Computed values

BiSbTe (Pnma, no. 62)
functional: r2SCAN+rVV10
density: 7.67 g/cm³
energy above competing phases: 64 meV/atom
cohesive energy: 2.70 eV/atom

Zn$_2$HgMgS$_4$ (I-42m, no. 121)
functional: r2SCAN+rVV10
density: 4.67 g/cm³
energy above competing phases: 40 meV/atom
cohesive energy: 3.20 eV/atom

Zr$_2$HfYN$_4$ (Cmmm, no. 65)
functional: r2SCAN
density: 8.43 g/cm³
energy above competing phases: 25 meV/atom
cohesive energy: 7.07 eV/atom
states at Fermi level: 0.27 per eV per atom

RuCa$_2$O$_4$ (Pbca, no. 61)
functional: r2SCAN
density: 4.56 g/cm³
energy above competing phases: 21 meV/atom
cohesive energy: 5.50 eV/atom

Li7TaO6 (P1)
functional: r2SCAN
density: 4.33 g/cm³
energy above competing phases: 15 meV/atom
cohesive energy: 4.96 eV/atom

antiperovskite PbEu$_3$O
functional: r2SCAN
density: 8.91 g/cm³
energy above competing phases: -73 meV/atom
cohesive energy: 4.17 eV/atom
states at Fermi level: 0.48 per eV per atom

CuCd2GaTe4 (I-4)
functional: r2SCAN+rVV10
density: 5.90 g/cm³
energy above competing phases: 12 meV/atom
cohesive energy: 2.87 eV/atom

In$_{13}$Co$_4$ (C2/m, no. 12)
functional: r2SCAN
density: 8.06 g/cm³
energy above competing phases: 106 meV/atom
cohesive energy: 2.85 eV/atom
states at Fermi level: 0.45 per eV per atom

HfTiAs (Pnma)
functional: r2SCAN
density: 9.64 g/cm³
energy above competing phases: -75 meV/atom
cohesive energy: 5.63 eV/atom
states at Fermi level: 0.62 per eV per atom

Ni$_3$ScGe$_2$ (C2/m, no. 12)
functional: r2SCAN
density: 7.31 g/cm³
energy above competing phases: 7 meV/atom
cohesive energy: 4.85 eV/atom
states at Fermi level: 0.53 per eV per atom

orthorhombic Mo$_2$C
functional: r2SCAN
density: 9.09 g/cm³
energy above competing phases: -27 meV/atom
cohesive energy: 6.42 eV/atom
states at Fermi level: 0.52 per eV per atom
experiment: density = 8.9 g/cm³ (α); Mo2C (β, hexagonal, P63/mmc): cohesive energy = 7.18 eV per atom (atomization energy from thermochemical data at 298 K)

ordered Cd$_{0.25}$Zn$_{0.75}$S (P-43m, no. 215)
functional: r2SCAN+rVV10
density: 4.39 g/cm³
energy above competing phases: 17 meV/atom
cohesive energy: 3.24 eV/atom

L21 InMnNi$_2$
functional: r2SCAN
density: 8.71 g/cm³
energy above competing phases: 49 meV/atom
cohesive energy: 3.94 eV/atom
states at Fermi level: 0.83 per eV per atom

ZrMgO$_3$ (R-3, no. 148)
functional: r2SCAN+rVV10
density: 4.73 g/cm³
energy above competing phases: 81 meV/atom
cohesive energy: 6.67 eV/atom

WCsN$_2$ (Fd-3m, no. 227)
functional: r2SCAN
density: 6.91 g/cm³
energy above competing phases: 31 meV/atom
cohesive energy: 5.16 eV/atom
states at Fermi level: 0.37 per eV per atom

cubic Mg$_3$P$_2$
functional: r2SCAN+rVV10
density: 2.08 g/cm³
energy above competing phases: -207 meV/atom
cohesive energy: 3.32 eV/atom
experiment: density = 2.06 g/cm³ (anti-Mn2O3 type, 298 K)

Al$_2$Ca$_3$O$_6$ (R-3m, no. 166)
functional: r2SCAN+rVV10
density: 2.99 g/cm³
energy above competing phases: 109 meV/atom
cohesive energy: 6.08 eV/atom
experiment: Al2Ca3O6 (Pa-3): density = 3.04 g/cm³ (293 K)

Cd$_2$OSe (I-42d, no. 122)
functional: r2SCAN
density: 6.16 g/cm³
energy above competing phases: 84 meV/atom
cohesive energy: 2.80 eV/atom

orthorhombic MgGeN$_2$
functional: r2SCAN+rVV10
density: 4.44 g/cm³
energy above competing phases: -261 meV/atom
cohesive energy: 4.65 eV/atom
experiment: density = 4.41 g/cm³ (X-ray density, X-ray powder diffraction)

RhNb (Pmma, no. 51)
functional: r2SCAN
density: 10.39 g/cm³
energy above competing phases: 5 meV/atom
cohesive energy: 6.38 eV/atom
states at Fermi level: 0.83 per eV per atom

TmBiTe3 (P21/m)
functional: r2SCAN+D4
density: 7.22 g/cm³
energy above competing phases: 28 meV/atom

TiNb4C4 (I4/m)
functional: PBEsol
density: 7.20 g/cm³
energy above competing phases: 18 meV/atom
states at Fermi level: 0.52 per eV per atom

Al$_4$FeSc$_2$Si$_2$ (I4/mmm, no. 139)
functional: r2SCAN
density: 3.44 g/cm³
energy above competing phases: 31 meV/atom
cohesive energy: 4.53 eV/atom
states at Fermi level: 0.39 per eV per atom

ZnCu$_{16}$GeB$_{14}$Se$_{32}$ (I-4, no. 82), treated as non-magnetic
functional: r2SCANh
density: 5.70 g/cm³